First-principles data

Cu2O (Pn-3m), Cl on O's site next to Cl on O's site, charge 0 by r²SCAN (remark: such values missed their lab check, which had only other elements) => Cu 2p initial-state CLS (binding-energy scale, perfect-crystal reference) of one atom at a distance of 1.3 Å from the defect centre 0.07 eV, initial-state Cu 2p core-level binding-energy shift relative to the perfect crystal, averaged over 2 atoms 1.8 Å from the defect center -0.16 eV, initial-state Cu 2p core-level binding-energy shift relative to the perfect crystal (single atom 3.0 Å from the defect center, lower value of the 2 inequivalent sites at that distance) -0.39 eV, initial-state Cu 2p core-level binding energy shift relative to the pristine crystal, averaged over 2 atoms at 3.0 Å from the defect center (higher value of 2 inequivalent site types at that distance) 0.53 eV, Cu 2p initial-state CLS (binding-energy scale, perfect-crystal reference) of one atom at a distance of 3.3 Å from the defect centre 0.41 eV, initial-state ΔEB(Cu 2p) w.r.t. perfect crystal (avg. of 2 atoms at r = 4.0 Å from defect center, lower-valued of 2 site types at this r) -0.49 eV